DFT results

Task: estimate the PBEsol result for off-center H on Cu's site in CuAl in C2/m (the 2a Cu site, cell with β = 125°) (remark: not checked against measurements).
Answer: formation energy relative to that of H's most stable site (extreme Cu-rich limit, where a native defect costs no energy) 0.82 eV, formation energy relative to that of H's most stable site (extreme Al-rich limit, where a native defect costs no energy) 0.52 eV and formation energy relative to that of H's most stable site (chemical potentials midway between their two extremes) 0.59 eV

Task: estimate the RPBE result for off-center H on Al's site in Al3Ti in I4/mmm (the 2b Al site, D022 structure) (remark: not checked against measurements).
Answer: formation energy relative to that of H's most stable site (extreme Al-rich limit, where a native defect costs no energy) 1.94 eV, formation energy relative to that of H's most stable site (extreme Ti-rich limit, where a native defect costs no energy) 1.34 eV and formation energy relative to that of H's most stable site (chemical potentials midway between their two extremes) 1.64 eV